First-principles data

Compound	Case	Theory	Remark	Reaction energy per molecule (from the uncoated surface and the gas, negative if favourable) [eV]
pristine (-111) facet of monoclinic-phase ZrO2	ordered monolayer of the carboxylic acid C13H23F3O2 (R-COOH → RCOO* + H*, R = 12,12,12-trifluorododecyl, H* on a surface anion), grafting density 2.25 molecules/nm², 1 per simulation cell	optB88-vdW on rev-vdW-DF2 geometries	not checked against measurements	-3.76